Crystal & Symmetry & Functional & r2SCAN-calculated ε_inf \\
\hline
HgO6V2 & C2/m & r²SCAN & 4.99 \\
zabuyelite (CLi2O3) & C2/c & r²SCAN & 2.31 \\